Calculated properties

Formula, System, Method, Remark, Result
uncovered (0001) face of titanium, "surface Ti atom (bonded to 9 Ti, and to O of the adsorbate; level with the adsorbate-free surface's top heavy atom; one of 6 alike) beside reacted RuO4 (split into ORu (on Ti) and 3 × O (on Ti)), adsorbed at a surface density of 0.84 × 10¹⁴ per cm²", PBEsol ΔSCF on r²SCAN+rVV10 geometries, "its lab check passed, but had no case like this; other products may be lower", "Ti 2p3/2 BE (vs. E_F, one-point calibration to experiment) 453.88 eV; Ti 2p3/2 BE shift from the substrate signal 0.14 eV"
clean TiN(100) surface, "surface Ti atom (bonded to 5 N, and to C of the adsorbate; 0.1 Å above the adsorbate-free surface's top heavy atom) beside the adsorbed product of the step AlEt3 → AlEt2* + Et*, adsorbed at a surface density of 0.86 × 10¹⁴ per cm²", r²SCAN ΔSCF on r²SCAN+rVV10 geometries, "its lab check passed, but had no case like this; its calibration, in a metal, may not carry over; the product may have lower forms", "Ti 2p3/2 BE (vs. E_F, one-point calibration to experiment) 455.08 eV"
clean rutile TiO2(110) surface, "surface Ti atom (bonded to 5 O, and to O of the adsorbate; 1.2 Å below the adsorbate-free surface's top heavy atom; one of 2 alike) beside reacted acetylacetone (enol) (split into C5H7O2 (on Ti) and H (on O)), adsorbed at a surface density of 0.87 × 10¹⁴ per cm²", r²SCAN ΔSCF on r²SCAN+rVV10 geometries, "its calibration, in a metal, may not carry over; other products may be lower; less sure, as electrons probably drifted into a level that the hole pulls down; less sure for a transition metal in a compound", binding energy E_b of the titanium 2p3/2 level with respect to the vacuum level of the surface without adsorbates (calibrated to one measured line) 463.93 eV
clean bixbyite In2O3(111) surface, "Ti atom (in Cl3Ti; bonded to 3 Cl, and to 3 O of the surface) of reacted TiCl4 (split into Cl3Ti (on In and O) and Cl (on In)), adsorbed at a surface density of 0.56 × 10¹⁴ per cm²", HSE06 ΔSCF on r²SCAN+rVV10 geometries, "its lab check passed, but had no case like this; its calibration, in a metal, may not carry over; other products may be lower; less sure, as electrons probably drifted into a level that the hole pulls down; less sure for a transition metal in a compound", binding energy E_b of the titanium 2p3/2 level with respect to the vacuum level of the surface without adsorbates (calibrated to one measured line) 463.20 eV
amorphous Al2O3 between TiN(001) electrodes with 5.2 more O per nm², Ti atom (bonded to 6 N at 1.77 to 2.41 Å; bonded to the added N; in the electrode's outer plane) at N on O's site (1.9 Å into the amorphous Al2O3 from the electrode's outer plane) in a stack, PBEsol ΔSCF on r²SCAN geometries, "atoms' shifts narrowly missed their lab check; one small model of the interface; the stack has a lower, rebuilt form", "Ti 2p3/2 core-electron binding energy (CEBE) from the Fermi level, with one-line calibration to experiment 455.70 eV; ΔBE of Ti 2p (reference: mean line inside the electrode, defect absent) 0.21 eV; Ti 2p binding energy shift due to initial-state effects, relative to the line averaged over the electrode interior before the defect is introduced -0.44 eV; Ti 2p final-state shift vs. the mean peak position in the electrode interior in the absence of the defect 0.65 eV"
"stack of HfO2 (monoclinic, (010) orientation) between TiN(001) electrodes with its oxygen content raised by 7.5 atoms/nm²", Ti atom (bonded to 4 N at 1.93 to 2.19 Å and 1 C at 2.08 Å; bonded to the added C; 0.3 Å into the electrode from the electrode's outer plane) at C on O's site (1.0 Å outside the electrode's outer plane) in a stack, LAK ΔSCF on r²SCAN geometries, atoms' shifts narrowly missed their lab check; one small model of the interface; includes a wider rearrangement of the stack; atoms move off their sites, "Ti 2p3/2 core-electron binding energy (CEBE) from the Fermi level, with one-line calibration to experiment 455.30 eV; ΔBE of Ti 2p (reference: mean line inside the electrode, defect absent) 0.28 eV"
uncovered (111) face of iridium, "Ti atom (bonded to 4 O) of intact adsorbed Ti(OiPr)4, adsorbed at a surface density of 0.63 × 10¹⁴ per cm²", r²SCAN ΔSCF on r²SCAN+rVV10 geometries, "its lab check passed, but had no case like this; its calibration, in a metal, may not carry over; less sure for a transition metal in a compound", "Ti 2p3/2 BE (vs. E_F, one-point calibration to experiment) 456.15 eV"
"(0001) face of hexagonal-phase La2O3 after hydroxylation, with OH at an areal density of 10.0 nm⁻²", "Ti atom (in C4H12N2Ti; bonded to 2 N, and to 2 O of the surface) of the adsorbed product of the step O-H* + O-Ti(NMe2)3* → (O)2Ti(NMe2)2* + HNMe2 (earlier: Ti(NMe2)4 binds at O-H and loses NMe2 as HNMe2), adsorbed at a surface density of 0.83 × 10¹⁴ per cm²", PBEsol ΔSCF on r²SCAN+rVV10 geometries, "its lab check passed, but had no case like this; one of several forms of this termination; the surface is metastable, as it has a lower form; its calibration, in a metal, may not carry over; the product may have lower forms; a little less sure, as it converged slowly; less sure for a transition metal in a compound", binding energy E_b of the titanium 2p3/2 level with respect to the vacuum level of the surface without adsorbates (calibrated to one measured line) 459.30 eV
monoclinic HfO2(001) between Ti3AlC(001) electrodes, "Ti atom (bonded to 1 C at 2.23 Å, 1 N at 2.23 Å, 3 Al at 2.68 to 2.94 Å and 1 Hf at 3.20 Å; bonded to the added N; in the electrode's outer plane) at N on O's site (1.7 Å into the monoclinic HfO2(001) from the electrode's outer plane) in a stack", r²SCAN ΔSCF, atoms' shifts narrowly missed their lab check; one small model of the interface; atoms move off their sites; the stack's own moments are left out, "Ti 2p3/2 core-electron binding energy (CEBE) from the Fermi level, with one-line calibration to experiment 454.53 eV; ΔBE of Ti 2p (reference: mean line inside the electrode, defect absent) 0.35 eV"
TiN(111)/orthorhombic Hf0.5Zr0.5O2/TiN(111) stack, Ti atom (bonded to 3 N at 2.04 to 2.10 Å and 2 O at 2.12 to 2.19 Å; 3.8 Å from the defect's centre; in the electrode's outer plane that the polarization points towards) at Cl on O's site (1.6 Å into the orthorhombic Hf0.5Zr0.5O2 from the electrode's outer plane that the polarization points towards) in a stack, PBEsol ΔSCF on r²SCAN geometries, atoms' shifts narrowly missed their lab check; one small model of the interface; includes a wider rearrangement of the stack; atoms move off their sites; the stack's own moments are left out, "Ti 2p3/2 core-electron binding energy (CEBE) from the Fermi level, with one-line calibration to experiment 455.26 eV; ΔBE of Ti 2p (reference: mean line inside the electrode, defect absent) -0.30 eV; Ti 2p binding energy shift due to initial-state effects, relative to the line averaged over the electrode interior before the defect is introduced -0.20 eV; Ti 2p final-state shift vs. the mean peak position in the electrode interior in the absence of the defect -0.10 eV"
amorphous HfO2 and amorphous SiO2 between TiN(001) electrodes with 1.7 more O per nm², Ti atom (bonded to 5 N at 2.05 to 2.25 Å and 1 Si at 2.87 Å; 1.9 Å from the defect's centre; in the electrode's outer plane against the amorphous SiO2) at an O vacancy (2.0 Å into the amorphous SiO2 from the electrode's outer plane) in a stack, PBEsol ΔSCF on r²SCAN geometries, "atoms' shifts narrowly missed their lab check; one small model of the interface; the stack has a lower, rebuilt form", "Ti 2p3/2 core-electron binding energy (CEBE) from the Fermi level, with one-line calibration to experiment 455.85 eV; ΔBE of Ti 2p (reference: mean line inside the electrode, defect absent) 0.28 eV; Ti 2p binding energy shift due to initial-state effects, relative to the line averaged over the electrode interior before the defect is introduced 0.34 eV; Ti 2p final-state shift vs. the mean peak position in the electrode interior in the absence of the defect -0.06 eV"
clean InAs(110) surface, "Ti atom (in Cl3Ti; bonded to 3 Cl, and to As of the surface) of the adsorbed product of the step TiCl4 → TiCl3* + Cl*, adsorbed at a surface density of 0.64 × 10¹⁴ per cm²", HSE06 ΔSCF on r²SCAN+rVV10 geometries, "its lab check passed, but had no case like this; its calibration, in a metal, may not carry over; the product may have lower forms; less sure, as electrons probably drifted into a level that the hole pulls down; less sure for a transition metal in a compound", binding energy E_b of the titanium 2p3/2 level with respect to the vacuum level of the surface without adsorbates (calibrated to one measured line) 461.14 eV